Calculated properties

formula, symmetry, method, remark, DOS within ~0.4 eV of EF [states/eV per atom]
Bi5Si3, "Pm-3m, cubic", revPBE, doubtful, 0.499
BaPbGe2O6, "P4/mmm, tetragonal", PW91, -, 0.034